Calculated properties

r²SCAN+U predicts that FeRu2O6 [P42/mnm] has a reflectivity (450 nm) of 34 %, a reflectivity (550 nm) of 37 %, a reflectivity (633 nm) of 36 % and a reflectivity (650 nm) of 36 %.

r²SCAN gives V2CoAl [I4/mmm] a reflectivity (450 nm) of 60 %, a reflectivity (550 nm) of 60 %, a reflectivity (633 nm) of 56 % and a reflectivity (650 nm) of 56 %.